First-principles data

* ScMn2Pd5 in I4/mmm, No. 139: r2SCAN shear modulus 63.9 GPa, Young's modulus 168 GPa, Poisson ratio 0.31, density 9.34 g/cm³, hydrostatic bulk modulus 149 GPa, universal anisotropy index 0.80